Simulation summary

crystal & space group & method & DOS within ~0.2 eV of E$_F$ [states/eV per atom] & G$_{Hill}$ [GPa] & modulus of elasticity (Hill average) [GPa] & ν$_{VRH}$ \\
\hline
monoclinic NbWSe$_4$ & Pm, #6 & r2SCAN+D3(BJ) & 0.444 & 33.70 & 82.75 & 0.228 \\